Calculated properties

formula & system & method & remark & result \\
\hline
dried amorphous SiO$_2$ surface exposing strained Si sites (free OH density 1.4 nm⁻²) & reaction Ru(tmm)(CO)3 → Ru(tmm)(CO)2* + CO (Ru(tmm)(CO)3 = tricarbonyl(trimethylenemethane)ruthenium) at a full inhibitor layer of aniline (bound by aniline → C6H6N* + H*; 1.4 per nm²), less one molecule per cell,, 1.45 nm² cell & rev-vdW-DF2//r²SCAN+rVV10 & not checked against measurements; an unconfirmed saddle; one patch of a glass that a learned potential made; the slab has a lower form & TS energy relative to separated reactants 1.21 eV; energy barrier with respect to the adsorbed state 1.77 eV; transition-state energy difference between the inhibited and uninhibited surfaces (inhibited − uninhibited, each at its best site) -0.08 eV \\
a-Ta$_2$O$_5$ with a surface OH coverage of 4.7 per nm² & reaction O-H* + MoO2Cl2 → O-MoO2Cl* + HCl at a full inhibitor layer of acetic acid (bound by AcOH + OH* → C2H3O2* + H2O; 3.9 per nm²), less one molecule per cell,, 1.27 nm² cell & optB88-vdW//r²SCAN+rVV10 & not checked against measurements; from a constrained structure, not a true saddle; one patch of a glass that a learned potential made; the slab has a lower form & TS energy relative to separated reactants -0.43 eV; energy barrier with respect to the adsorbed state 1.32 eV; transition-state energy difference between the inhibited and uninhibited surfaces (inhibited − uninhibited, each at its best site) 0.82 eV \\
amorphous Al2O3 with 7.2 OH per nm² & reaction O-H* + Ru(cymene)(chd) → O-Ru(cymene)(chd·H)* (Ru(cymene)(chd) = (1,3-cyclohexadiene)(p-cymene)ruthenium), 1.11 nm² cell & rev-vdW-DF2//r²SCAN+rVV10 & r2SCAN+rVV10 missed its lab check on barriers; a lower path may exist; crowded by its periodic images; one patch of a glass that a learned potential made; the saddle may be that of another motion; the slab has a lower form & TS energy relative to separated reactants -0.08 eV \\
hydroxylated m-ZrO$_2$(-111) surface (4.5 bridging OH/nm²) & reaction O-H* + Zr(NMe2)4 → O-Zr(NMe2)3* + HNMe2 (Zr(NMe2)4 = tetrakis(dimethylamido)zirconium) at a full inhibitor layer of acetic acid (bound by AcOH + OH* → C2H3O2* + H2O; 4.5 per nm²), less one molecule per cell,, 1.33 nm² cell & rev-vdW-DF2//r²SCAN+rVV10 & not checked against measurements; an unconfirmed saddle & TS energy relative to separated reactants -0.81 eV; energy barrier with respect to the adsorbed state 0.02 eV; transition-state energy difference between the inhibited and uninhibited surfaces (inhibited − uninhibited, each at its best site) 1.19 eV \\